First-principles data

Within DFT-PBE, a sheet of BSb is found to have a valence band maximum below the vacuum level of 4.4 eV.